Simulation summary

crystal  space group  theory  E_f [eV/atom]
Au₉InSnSb  P4mm, tetragonal  MACE-MPA-0 (machine-learned potential)  0.0